{"formula": "amorphous InGaZnO4", "case": "O atom (bonded to 3 Ga; 3.08 Å from the defect) at an O vacancy (charge +2; the missing O was bonded to 1 In, 1 Ga and 1 Zn; nearest metals In at 1.7 Å, Zn at 2.1 Å, Zn at 3.0 Å, Ga at 3.1 Å and Ga at 3.4 Å)", "xc": "r²SCAN", "remark": "not checked against measurements; a learned potential made the glass; includes a lasting rearrangement of the glass; without the cell's charged background, about 0.2 eV higher per unit of positive charge; with the core hole its sign may differ", "initial-state O 1s core-level binding energy shift relative to the O average in the defect-free film [eV]": 0.40, "O 1s BE shift (initial state only, same atom, defective minus pristine) [eV]": -0.34}